Calculated properties

Crystal	Case	Functional	Remark	ΔE_seg (L9 → L4, sub-dimer-row site), <0 favourable [eV]
clean (001) surface of germanium with 2×1 periodicity	neutral S atom on Ge's site, 1.28 nm² slab cell	rev-vdW-DF2//r²SCAN+rVV10	r2SCAN+rVV10 missed its lab check; includes a rearrangement of the surface; may include the trapping of the dopant's carrier	-1.06